| Crystal | System | Functional | Remark | Core-level N 1s binding energy (from the Fermi level, calibrated to one measured line) [eV] |
|---|---|---|---|---|
| adsorbate-free Ir (111) facet | N atom (bonded to C and W) of intact adsorbed W(NtBu)2(NMe2)2, adsorbed at a surface density of 0.63 × 10¹⁴ per cm² | PBEsol ΔSCF on r2SCAN+rVV10 geometries | its lab check passed, but had no case like this; a charge-transfer final state, so the main line may lie higher | 396.90 |